Relaxed structures from a DFT study of these cases:
- C on O's site with added H near the interface of amorphous Al2O3 on amorphous InGaZnO4
- C on O's site near the interface of amorphous Al2O3 on amorphous InGaZnO4

They can include metastable forms and reference structures, such as a clean host or a free molecule. Learned potentials proposed many of the starting structures, and made any amorphous part.

A periodic cell (Al52CGa20In20O157Zn20, charge +4), relaxed in r2SCAN:
270
Lattice="11 0 0 0 11 0 0 0 25.6374" pbc="T T T"
Ga 8.327 3.667 0.149
O 0.249 10.13 0.141
O 7.5 9.531 0.272
In 2.57 3.957 0.522
Zn 3.554 0.478 0.69
O 5.648 7.176 0.683
Zn 6.85 0.303 0.789
O 8.998 5.203 1.024
In 9.384 9.188 1.007
Ga 5.616 5.275 1.103
In 10.925 6.153 1.064
In 3.518 7.571 1.07
O 1.311 7.82 1.051
O 5.726 3.221 1.223
O 9.107 2.497 1.413
O 3.757 5.426 1.358
Zn 10.989 2.617 1.468
O 3.233 9.825 1.661
Zn 1.347 9.811 1.79
O 3.255 2.138 1.865
O 0.916 4.253 2.031
O 5.601 0.284 2.376
O 0.758 1.036 2.399
O 9.476 7.495 2.396
O 8.788 10.666 2.463
Ga 5.182 2.106 2.556
Zn 8.329 5.77 2.773
O 6.312 5.569 2.893
O 4.288 7.745 3.086
Zn 8.592 2.849 3.16
Ga 10.322 0.26 3.275
O 0.99 6.702 3.335
Ga 2.245 1.748 3.394
O 0.257 9.601 3.447
In 4.22 9.897 3.515
O 6.993 2.011 3.651
Ga 1.243 4.872 3.716
Ga 10.581 7.798 3.82
O 9.106 4.399 4.132
Zn 4.847 4.737 4.051
Zn 2.762 7.153 4.108
In 7.351 10.936 4.144
O 4.528 2.763 4.189
In 6.059 7.356 4.241
O 2.896 0.351 4.404
O 9.83 1.518 4.525
O 1.449 2.995 4.491
O 3.011 5.256 4.491
O 5.993 9.428 4.541
O 8.019 7.001 4.901
O 2.942 8.78 5.147
Ga 6.109 2.56 5.204
Zn 10.51 3.272 5.239
Zn 1.18 9.49 5.186
O 0.355 5.082 5.411
O 6.294 4.356 5.491
O 8.846 10.142 5.474
O 10.775 8.036 5.634
In 8.325 5.156 5.898
O 6.577 1.03 6.034
O 5.113 6.747 6.08
In 2.177 4.224 6.167
Zn 2.998 0.373 6.321
In 9.945 0.618 6.484
In 8.788 8.292 6.495
O 0.937 10.712 6.713
In 3.956 8.217 6.893
O 2.923 2.289 6.996
Zn 0.335 6.39 6.966
O 10.075 2.664 7.126
O 4.075 4.116 7.254
Zn 5.775 5.314 7.279
O 4.278 10.338 7.34
O 9.384 6.387 7.401
C 3.873 2.91 7.602
O 1.793 7.748 7.584
O 7.574 4.357 7.729
O 7.118 8.732 7.658
In 6.541 10.766 7.657
O 1.294 4.818 7.944
Ga 0.951 9.372 8.024
O 8.614 0.433 8.105
In 8.236 2.522 8.501
O 10.218 9.101 8.648
O 6.339 1.714 8.933
In 0.285 3.352 8.971
Zn 8.559 5.499 9.008
O 4.286 8.205 9.014
Ga 4.651 2.234 9.247
O 5.9 5.95 9.168
Ga 4.021 10.054 9.274
O 0.275 1.256 9.468
Zn 2.3 7.533 9.501
In 6.44 8.024 9.522
O 2.047 9.726 9.46
O 3.691 0.798 9.726
O 5.967 10.134 9.721
O 9.367 3.812 9.805
In 9.719 10.957 9.889
Ga 10.031 7.933 10.146
O 8.355 7.061 10.216
Zn 1.849 0.528 10.275
O 0.552 6.989 10.404
O 4.242 3.567 10.473
Ga 4.793 5.33 10.471
O 8.364 1.335 10.639
Zn 6.57 0.715 10.723
O 1.152 3.847 10.841
O 3.291 6.47 10.796
O 9.854 9.406 11.301
Ga 2.728 3.148 11.569
In 9.175 2.836 11.786
In 1.451 5.725 11.818
O 2.313 1.426 11.928
O 3.403 9.416 11.893
O 5.593 5.981 12.027
Zn 7.675 6.316 12.037
Ga 4.31 7.625 11.997
O 5.927 8.555 12.046
O 5.422 1.196 12.176
O 8.403 4.602 12.503
Zn 4.954 10.379 12.562
O 10.246 1.338 12.797
O 2.881 4.462 12.798
Ga 9.834 8.939 13.08
Ga 1.035 1.254 13.2
O 8.342 7.79 13.218
Ga 2.272 9.098 13.346
O 0.568 8.178 13.369
Zn 4.519 5.018 13.505
O 3.277 7.313 13.464
O 0.289 5.534 13.57
Ga 6.018 2.041 13.658
O 7.874 2.214 13.72
Ga 6.73 8.482 13.805
O 5.977 3.853 13.939
O 1.439 10.685 13.985
Al 7.804 4.111 14.108
O 6.29 10.242 14.112
O 1.037 2.691 14.298
Al 0.058 4.105 14.513
Al 0.572 6.921 14.637
O 9.541 9.967 14.553
In 9.32 1.074 14.81
O 9.402 3.813 14.991
O 7.488 5.639 15.05
O 3.126 9.229 15.076
O 5.756 7.657 15.243
O 5.372 1.508 15.346
Al 3.664 7.521 15.316
O 4.194 5.735 15.387
O 1.981 6.724 15.614
O 10.189 7.226 15.647
Al 1.967 10.407 15.728
Al 6.198 10.977 15.709
O 3.104 3.421 15.849
Al 5.881 5.77 15.889
Al 9.835 8.996 16.044
Al 1.44 2.553 16.122
Al 2.557 5.08 16.105
O 7.857 0.323 16.243
O 0.731 4.336 16.155
Al 8.615 6.514 16.159
O 2.237 1.019 16.278
O 10.544 1.913 16.42
Al 4.635 2.787 16.405
O 8.197 8.308 16.359
O 0.455 9.667 16.4
Al 9.68 3.488 16.818
O 5.77 4.143 16.777
O 5.515 9.795 16.808
Al 6.535 8.294 16.954
O 8.027 2.785 17.328
O 8.89 5.118 17.262
O 3.929 7.689 17.276
O 6.705 6.458 17.383
O 2.701 10.173 17.642
Al 7.248 4.312 17.715
Al 7.909 1.119 17.824
Al 4.172 9.333 17.847
O 4.298 1.928 17.884
O 2.543 5.255 17.862
Al 2.634 1.064 18.141
O 1.532 2.596 18.076
Al 0.951 9.601 18.118
Al 2.74 6.91 18.366
O 6.474 0.537 18.646
O 10.304 3.489 18.56
Al 1.163 4.349 18.629
O 1.379 7.973 18.587
O 10.186 9.103 18.592
O 6.758 8.551 18.728
O 9.352 0.817 18.782
Al 10.918 1.797 18.767
O 0.898 0.223 18.885
O 0.096 5.756 18.875
Al 7.211 6.841 19.187
Al 9.446 5.067 19.274
Al 10.699 7.446 19.298
Al 5.096 1.539 19.436
O 7.448 4.778 19.392
O 8.944 6.857 19.36
O 4.53 9.375 19.623
Al 9.466 10.295 19.675
Al 6.375 10.002 19.8
O 3.362 0.896 19.857
O 3.454 6.773 19.962
O 1.892 4.281 20.318
O 5.899 2.876 20.392
O 5.937 6.447 20.36
O 0.474 1.91 20.548
O 7.985 10.19 20.536
Al 0.97 0.214 20.808
Al 6.107 4.688 20.806
Al 4.814 7.795 20.752
O 5.584 0.406 20.877
Al 3.785 10.501 20.941
O 9.759 4.706 20.992
O 0.121 7.486 21.015
O 2.079 9.834 20.953
Al 2.938 5.515 21.076
O 10.453 10.384 21.091
Al 1.343 3.066 21.473
O 6.138 8.842 21.458
Al 6.487 1.774 21.735
O 4.357 4.619 21.656
Al 1.674 8.169 21.801
Al 0.053 5.793 21.875
O 3.598 8.247 22.019
Al 7.542 9.604 22.138
O 8.153 2.327 22.173
O 1.829 6.303 22.187
O 7.143 4.871 22.317
O 2.729 2.432 22.429
Al 8.795 4.137 22.385
O 0.519 4.024 22.641
O 3.943 10.917 22.739
O 0.954 0.46 22.798
Al 10.459 10.074 22.813
Al 4.112 3.417 22.929
O 8.983 8.964 22.923
O 7.04 0.116 23.08
O 5.561 2.42 23.123
O 9.81 5.95 23.145
Al 2.593 0.866 23.274
O 0.717 8.841 23.261
O 4.986 6.428 23.637
Al 4.141 7.917 23.644
Al 8.371 1.414 23.708
Al 6.537 5.744 23.753
Al 9.221 7.419 23.801
Al 5.373 10.825 23.789
O 9.782 0.382 23.967
O 9.269 3.562 24.106
Al 0.036 3.903 24.289
O 7.545 7.131 24.279
O 5.376 9.117 24.253
O 3.99 3.466 24.7
Al 0.458 0.689 24.75
O 2.819 8.135 24.754
O 2.265 0.622 24.941
Al 1.027 8.475 24.994
O 7.43 1.952 25.138
Al 5.673 2.682 25.052
O 6.625 4.556 25.111
O 5.175 0.823 25.247
O 0.454 2.421 25.199
O 0.965 5.07 25.205
O 10.22 7.768 25.228
Al 6.533 8.221 25.262

A periodic cell (Al52CGa20In20O157Zn20, charge +2), relaxed in r2SCAN:
270
Lattice="11 0 0 0 11 0 0 0 25.6374" pbc="T T T"
O 7.548 9.501 0.23
O 0.276 9.928 0.231
Ga 8.305 3.695 0.321
In 2.564 3.932 0.519
Zn 6.907 0.277 0.631
O 5.679 7.213 0.646
Zn 3.537 0.557 0.652
Ga 5.715 5.318 1.022
In 9.404 9.097 0.989
O 8.994 5.268 1.08
In 10.951 6.138 1.109
In 3.56 7.475 1.057
O 1.392 7.724 1.134
O 5.909 3.196 1.222
O 3.87 5.342 1.381
O 3.31 9.864 1.615
O 3.173 2.181 1.721
O 9.069 2.607 1.656
Zn 10.975 2.919 1.7
O 0.424 0.978 1.756
Zn 1.438 9.64 1.829
O 0.964 4.515 2.148
O 5.83 0.301 2.366
O 9.632 7.539 2.45
O 8.822 10.532 2.509
Ga 5.694 2.124 2.639
O 6.402 5.595 2.788
Zn 8.451 5.791 2.901
Ga 10.374 0.318 3.086
O 4.251 7.699 3.073
Ga 2.793 2.047 3.501
Zn 8.737 2.829 3.522
O 0.417 9.744 3.521
In 4.257 9.856 3.456
Zn 4.85 4.79 3.795
O 0.983 6.721 3.765
Ga 10.668 7.99 3.904
O 7.063 2.021 4.009
O 4.529 2.784 3.98
Ga 1.326 4.854 3.984
In 7.322 10.865 4.015
O 1.416 2.947 4.217
O 9.401 4.48 4.214
Zn 2.784 7.201 4.218
In 6.032 7.28 4.224
O 3.003 0.398 4.351
O 9.991 1.412 4.519
O 5.987 9.356 4.456
O 3.137 5.267 4.558
O 7.973 6.935 4.876
Zn 1.537 10.138 5.125
O 2.986 8.869 5.188
O 6.348 4.438 5.26
Ga 5.781 2.711 5.496
Zn 10.98 3.043 5.532
O 10.497 8.181 5.698
O 8.354 10.235 5.71
O 0.742 4.895 5.901
In 8.352 5.047 5.89
O 5.684 0.971 6.053
O 5.13 6.788 6.105
Zn 3.736 0.59 6.249
In 9.758 0.533 6.518
In 8.552 8.25 6.509
Zn 0.163 6.595 6.647
O 0.637 10.651 6.729
In 2.823 5.059 6.762
O 4.58 3.557 6.997
In 3.904 8.192 6.971
O 9.855 2.624 7.102
O 1.533 2.428 7.189
Zn 5.75 5.283 7.223
C 2.536 1.716 7.398
O 9.297 6.338 7.381
O 1.634 7.726 7.604
O 4.263 10.19 7.556
O 7.467 4.268 7.654
In 6.386 10.731 7.671
O 7.047 8.736 7.849
Ga 0.819 9.353 8.017
O 8.394 0.431 8.162
In 8.092 2.504 8.592
Ga 4.605 2.704 8.597
O 2.971 1.686 8.673
O 6.083 1.704 8.794
In 0.137 3.148 8.849
O 10.13 9.115 8.761
Zn 8.412 5.481 8.997
O 4.25 7.994 9.08
O 5.992 5.897 9.167
Zn 2.187 6.905 9.29
O 2.024 9.898 9.347
O 10.925 1.179 9.518
Ga 3.866 9.734 9.556
O 9.328 3.833 9.712
In 6.384 8.002 9.678
O 1.6 4.084 9.944
O 5.668 10.217 9.909
In 9.414 10.894 10.034
Zn 1.627 0.575 10.056
O 4.4 3.512 10.229
Ga 9.978 7.893 10.194
O 0.437 6.83 10.334
O 8.303 7.03 10.256
Ga 4.805 5.306 10.425
O 8.11 1.443 10.627
Zn 6.227 1.005 10.658
O 3.233 6.324 10.77
Ga 2.753 3.162 11.125
O 9.743 9.335 11.377
O 2.202 1.491 11.575
In 1.1 5.38 11.708
O 3.467 9.354 11.671
In 9.186 2.801 11.814
O 5.49 5.892 12.045
Ga 4.263 7.473 11.951
O 5.942 8.412 12.017
Zn 7.656 6.29 12.078
O 5.214 1.175 12.239
O 10.99 3.633 12.289
O 8.146 4.517 12.424
O 2.802 4.282 12.538
Zn 5.073 10.263 12.459
O 10.158 1.013 12.735
Ga 0.976 1.298 12.974
Ga 9.833 8.978 13.193
Ga 2.325 9.108 13.244
O 8.366 7.743 13.285
O 3.265 7.391 13.45
O 0.583 8.289 13.417
Zn 4.346 4.836 13.47
Ga 5.952 1.994 13.679
O 7.813 2.149 13.72
O 0.449 5.65 13.677
Ga 6.745 8.413 13.829
O 1.649 10.779 13.782
O 5.886 3.799 13.991
Al 0.074 3.983 14.119
Al 7.751 4.041 14.077
O 6.306 10.18 14.075
O 1.006 2.48 14.328
Al 0.638 7.023 14.689
O 9.54 9.944 14.698
In 9.35 1.062 14.802
O 9.431 3.746 14.854
O 7.482 5.587 15.024
O 3.188 9.264 15.03
O 5.741 7.608 15.23
O 4.152 5.712 15.302
Al 3.678 7.535 15.303
O 5.339 1.439 15.365
Al 2.012 10.472 15.553
O 2.017 6.789 15.701
O 10.245 7.274 15.707
Al 6.216 10.93 15.683
O 3.107 3.417 15.798
Al 5.845 5.714 15.831
O 0.698 4.272 16.017
Al 8.664 6.512 16.047
Al 1.446 2.524 16.073
Al 2.479 5.062 16.067
O 7.846 0.337 16.227
Al 9.87 9.007 16.235
O 2.298 1.005 16.277
O 8.177 8.255 16.335
O 0.581 9.676 16.307
Al 4.625 2.766 16.393
O 10.565 1.876 16.483
Al 9.808 3.56 16.679
O 5.767 4.113 16.747
O 5.561 9.75 16.794
Al 6.53 8.22 16.948
O 8.938 5.149 17.181
O 8.082 2.822 17.254
O 3.969 7.68 17.278
O 6.657 6.392 17.372
Al 7.285 4.343 17.626
O 2.802 10.2 17.708
Al 7.904 1.166 17.785
O 2.535 5.226 17.835
O 4.328 1.961 17.918
Al 4.235 9.316 17.862
O 1.573 2.593 18.033
Al 1.076 9.618 18.015
Al 2.68 1.071 18.126
Al 2.747 6.889 18.328
O 10.161 9.117 18.367
O 10.348 3.526 18.483
O 1.388 7.981 18.537
O 6.492 0.542 18.648
Al 10.908 1.792 18.61
Al 1.179 4.312 18.639
O 9.339 0.823 18.741
O 6.752 8.505 18.721
O 0.887 0.206 18.798
O 0.144 5.763 18.855
Al 9.479 5.068 19.185
Al 7.221 6.792 19.156
Al 10.719 7.452 19.217
O 7.483 4.771 19.332
O 8.967 6.865 19.291
Al 5.136 1.539 19.47
O 4.575 9.36 19.645
Al 9.496 10.29 19.595
Al 6.399 9.984 19.795
O 3.359 0.922 19.881
O 3.467 6.752 19.939
O 1.886 4.252 20.342
O 0.466 1.919 20.415
O 5.965 6.407 20.364
O 6.002 2.829 20.454
O 8.023 10.17 20.489
Al 0.992 0.203 20.682
Al 4.858 7.781 20.746
Al 6.168 4.644 20.797
O 2.1 9.776 20.837
O 5.588 0.377 20.886
O 9.785 4.739 20.913
Al 3.777 10.507 20.936
O 0.124 7.506 20.953
O 10.478 10.329 21.022
Al 2.958 5.486 21.058
Al 1.291 3.004 21.468
O 6.213 8.802 21.472
O 4.386 4.594 21.657
Al 1.681 8.187 21.746
Al 6.608 1.692 21.818
Al 0.057 5.813 21.777
O 3.619 8.229 22.01
O 1.815 6.287 22.143
Al 7.61 9.64 22.125
O 8.282 2.36 22.239
O 7.214 4.865 22.305
Al 8.911 4.208 22.377
O 0.994 0.483 22.503
O 2.684 2.481 22.514
O 0.392 3.953 22.626
Al 10.624 10.245 22.831
O 3.868 10.952 22.751
Al 4.14 3.388 22.935
O 7.011 0.127 23.011
O 9.074 9.094 22.983
O 5.613 2.416 23.138
O 9.793 5.953 23.066
Al 2.461 0.866 23.288
O 0.784 8.872 23.255
O 5.046 6.45 23.643
Al 4.154 7.916 23.634
Al 6.6 5.761 23.708
Al 9.285 7.471 23.739
Al 5.357 10.85 23.72
Al 8.712 1.726 23.852
O 10.014 0.546 24.18
O 9.32 3.541 24.223
O 7.597 7.168 24.214
O 5.359 9.146 24.239
Al 0.109 3.937 24.331
O 4.061 3.477 24.718
O 2.836 8.057 24.77
O 2.137 0.563 24.956
Al 5.721 2.66 25.032
Al 1.052 8.408 24.988
O 6.681 4.592 25.099
O 5.198 0.82 25.228
O 7.514 1.956 25.176
O 1.028 5.163 25.18
O 10.284 7.67 25.201
Al 6.547 8.235 25.184
O 0.591 2.606 25.395
Al 0.435 0.768 25.501

A periodic cell (Al52CGa20In20O157Zn20, charge +2), relaxed in r2SCAN:
270
Lattice="11 0 0 0 11 0 0 0 25.6374" pbc="T T T"
O 7.56 9.482 0.227
O 0.301 9.916 0.233
Ga 8.328 3.686 0.313
In 2.585 3.925 0.468
Zn 6.939 0.27 0.605
Zn 3.583 0.449 0.6
O 5.75 7.167 0.697
In 3.592 7.436 1.019
In 9.421 9.08 0.97
Ga 5.737 5.263 1.054
In 10.973 6.117 1.133
O 1.41 7.691 1.124
O 5.927 3.197 1.17
O 9.017 5.223 1.175
O 3.881 5.319 1.318
O 9.148 2.559 1.583
O 3.339 9.78 1.559
Zn 0.029 2.911 1.688
O 0.522 0.977 1.766
O 3.376 2.092 1.761
Zn 1.47 9.594 1.817
O 1.051 4.475 2.135
O 5.798 0.263 2.306
Ga 5.395 2.062 2.446
O 9.646 7.528 2.442
O 8.867 10.54 2.462
O 6.397 5.475 2.866
Zn 8.479 5.788 2.976
O 4.27 7.646 3.034
Ga 10.425 0.3 3.059
Zn 8.758 2.797 3.418
In 4.295 9.793 3.399
Ga 2.759 1.976 3.507
O 0.44 9.711 3.49
O 0.991 6.656 3.727
O 7.067 2.008 3.81
Zn 4.903 4.723 3.947
Ga 10.707 7.959 3.877
In 7.356 10.864 3.944
O 4.516 2.718 3.999
Ga 1.421 4.813 3.985
O 1.404 2.911 4.212
Zn 2.801 7.158 4.17
In 6.066 7.26 4.16
O 3.005 0.304 4.262
O 9.398 4.348 4.343
O 6.072 9.314 4.314
O 9.98 1.388 4.474
O 3.182 5.246 4.566
O 8.007 6.811 4.829
O 3.01 8.801 5.146
Zn 1.569 10.065 5.104
Ga 5.979 2.507 5.255
Zn 10.873 3.151 5.459
O 6.181 4.274 5.541
O 10.513 8.15 5.66
O 8.325 10.242 5.718
O 5.788 0.865 5.926
O 0.858 4.891 5.94
In 8.307 4.997 5.972
Zn 3.792 0.527 6.143
O 5.242 6.825 6.055
In 9.8 0.55 6.475
In 8.594 8.205 6.481
Zn 0.211 6.584 6.668
O 0.638 10.61 6.66
In 2.867 5.134 6.838
C 2.773 2.051 6.907
In 3.864 8.082 6.967
O 1.579 2.292 7.106
O 9.867 2.657 7.08
O 3.657 2.993 7.338
Zn 5.753 5.446 7.348
O 4.378 10.122 7.299
O 9.366 6.304 7.354
In 6.563 10.662 7.53
O 1.63 7.698 7.588
O 7.451 4.408 7.797
O 7.068 8.625 7.772
Ga 0.765 9.334 7.963
O 8.477 0.475 8.126
In 8.103 2.555 8.592
O 6.166 1.743 8.667
O 10.072 9.084 8.707
In 0.206 3.039 8.824
Ga 4.497 2.333 8.909
Zn 8.596 5.502 9.039
O 4.2 8.214 9.094
O 5.793 5.999 9.212
Ga 3.983 10.088 9.193
O 1.976 9.678 9.347
O 3.511 0.889 9.384
O 0.07 1.063 9.453
Zn 2.183 7.601 9.593
O 9.424 3.811 9.691
In 6.334 8.056 9.672
O 5.886 10.217 9.698
O 1.664 3.948 9.919
In 9.469 10.911 9.987
Zn 1.731 0.409 10.16
O 8.267 7.027 10.238
Ga 9.927 7.913 10.193
O 4.369 3.511 10.292
O 0.414 6.9 10.36
Ga 4.648 5.332 10.465
Zn 6.337 0.889 10.615
O 8.175 1.465 10.594
O 3.143 6.444 10.807
Ga 2.738 3.059 11.211
O 9.724 9.366 11.359
In 1.155 5.394 11.639
O 2.126 1.435 11.7
In 9.193 2.831 11.822
O 3.37 9.393 11.843
O 5.434 5.951 12.044
Ga 4.205 7.562 11.996
O 5.883 8.493 11.99
Zn 7.554 6.291 12.053
O 5.288 1.193 12.174
O 10.986 3.69 12.258
O 8.126 4.538 12.407
O 2.833 4.306 12.504
Zn 4.93 10.339 12.526
O 10.12 1.052 12.778
Ga 0.93 1.26 13.072
O 8.304 7.764 13.246
Ga 9.795 8.966 13.171
Ga 2.272 9.116 13.342
O 0.542 8.284 13.43
Zn 4.332 4.905 13.486
O 3.246 7.361 13.519
Ga 5.944 2.03 13.649
O 7.801 2.184 13.735
O 0.557 5.644 13.664
Ga 6.688 8.452 13.788
O 1.554 10.761 13.915
O 5.869 3.832 13.978
Al 0.076 4.012 14.079
Al 7.744 4.068 14.07
O 6.247 10.21 14.078
O 1.014 2.534 14.335
Al 0.645 7.009 14.688
O 9.505 9.946 14.67
In 9.313 1.071 14.814
O 9.44 3.797 14.837
O 7.469 5.598 15.031
O 3.164 9.265 15.092
O 5.739 7.628 15.233
O 5.317 1.468 15.341
O 4.141 5.72 15.348
Al 3.664 7.536 15.336
O 10.221 7.263 15.666
Al 1.995 10.463 15.654
Al 6.183 10.956 15.682
O 3.09 3.433 15.816
Al 5.84 5.725 15.844
O 1.993 6.805 15.758
Al 1.431 2.543 16.081
O 0.678 4.288 16.07
Al 2.463 5.075 16.091
Al 8.647 6.516 16.055
O 7.821 0.341 16.226
Al 9.854 8.998 16.171
O 2.286 1.029 16.302
Al 4.613 2.782 16.392
O 8.185 8.264 16.365
O 0.529 9.675 16.359
O 10.555 1.887 16.474
Al 9.83 3.588 16.665
O 5.767 4.118 16.755
O 5.545 9.774 16.806
Al 6.522 8.242 16.945
O 8.089 2.823 17.239
O 8.935 5.159 17.189
O 3.975 7.686 17.297
O 6.657 6.41 17.374
Al 7.291 4.335 17.623
O 2.763 10.195 17.697
Al 7.906 1.173 17.781
O 4.326 1.963 17.916
O 2.538 5.227 17.859
Al 4.212 9.329 17.86
Al 2.667 1.087 18.136
O 1.56 2.6 18.055
Al 1.029 9.607 18.066
Al 2.745 6.894 18.333
O 10.337 3.53 18.49
O 10.176 9.11 18.466
Al 10.9 1.803 18.626
Al 1.169 4.322 18.637
O 1.391 7.979 18.576
O 6.497 0.553 18.653
O 9.336 0.827 18.748
O 6.749 8.517 18.726
O 0.881 0.216 18.822
O 0.136 5.769 18.873
Al 7.22 6.804 19.15
Al 9.474 5.067 19.194
O 7.482 4.764 19.33
O 8.959 6.858 19.32
Al 10.709 7.456 19.252
Al 5.138 1.545 19.466
O 4.57 9.371 19.643
Al 9.496 10.305 19.625
Al 6.399 9.996 19.79
O 3.36 0.924 19.882
O 3.479 6.757 19.94
O 1.89 4.259 20.343
O 0.458 1.925 20.436
O 5.974 6.412 20.366
O 6.01 2.829 20.452
O 8.017 10.179 20.5
Al 0.988 0.211 20.7
Al 4.863 7.785 20.734
Al 6.182 4.646 20.785
O 2.097 9.779 20.85
O 5.591 0.382 20.886
O 9.795 4.726 20.921
Al 3.778 10.508 20.932
O 0.119 7.5 20.987
Al 2.968 5.489 21.05
O 10.469 10.354 21.057
Al 1.31 3.008 21.463
O 6.209 8.805 21.484
O 4.398 4.601 21.648
Al 6.626 1.686 21.805
Al 0.072 5.798 21.783
Al 1.687 8.181 21.751
O 3.629 8.223 22.008
O 1.831 6.285 22.146
Al 7.62 9.628 22.126
O 8.3 2.356 22.243
O 7.223 4.862 22.3
Al 8.916 4.205 22.375
O 1.008 0.482 22.524
O 2.708 2.47 22.495
O 0.427 3.957 22.63
Al 10.637 10.241 22.85
O 3.885 10.937 22.751
Al 4.16 3.381 22.907
O 7.026 0.116 23.01
O 9.085 9.088 22.993
O 5.641 2.427 23.119
O 9.803 5.932 23.075
Al 2.486 0.863 23.282
O 0.794 8.865 23.264
Al 4.168 7.902 23.624
Al 6.618 5.753 23.709
O 5.061 6.439 23.68
Al 9.301 7.46 23.733
Al 5.378 10.817 23.706
Al 8.736 1.717 23.85
O 10.038 0.544 24.202
O 9.352 3.526 24.233
O 7.614 7.16 24.209
Al 0.131 3.934 24.326
O 5.365 9.123 24.263
O 4.076 3.456 24.691
O 2.845 8.03 24.755
O 2.17 0.553 24.952
Al 5.752 2.655 24.99
Al 1.065 8.38 24.986
O 6.734 4.588 25.093
O 5.223 0.812 25.197
O 7.532 1.944 25.164
O 1.024 5.17 25.18
O 10.295 7.649 25.202
Al 6.562 8.204 25.199
O 0.668 2.606 25.386
Al 0.474 0.755 25.5
